First-principles data

r2SCAN run on C3Mg2Ti5 [R-3m] finished: bulk elastic modulus = 116 GPa